{"compound": "Zr2FeH5", "space_group": "P4/ncc", "method": "r²SCAN", "bulk modulus K [GPa]": 138}
{"compound": "Co3Fe5", "space_group": "#139", "method": "r²SCAN", "bulk modulus K [GPa]": 207}
{"compound": "Cr3S2Se2", "space_group": "#12", "method": "r²SCAN", "bulk modulus K [GPa]": 74}
{"compound": "Ba3In3Pd", "space_group": "#12", "method": "r²SCAN", "bulk modulus K [GPa]": 27}
{"compound": "Fe3NiAl4", "space_group": "P4/mmm", "method": "r²SCAN", "bulk modulus K [GPa]": 143}
{"compound": "Ag3CsNd2Te5", "space_group": "#63", "method": "r2SCAN+rVV10", "bulk modulus K [GPa]": 37}
{"compound": "Al3Ta2Zn3", "space_group": "#47", "method": "r²SCAN", "bulk modulus K [GPa]": 143}
{"compound": "Al2TiV6", "space_group": "#12", "method": "r²SCAN", "bulk modulus K [GPa]": 127}